Calculated properties

Co substituting for Al at the (211) twin boundary in θ-CuAl2 (substituting on the most compressed Al site, one solute atom per 0.74 nm²) was studied in DFT (r2SCAN) (remark: not checked against measurements), where its solute binding energy relative to a substitutional site in bulk CuAl2, negative if bound equals -0.72 eV.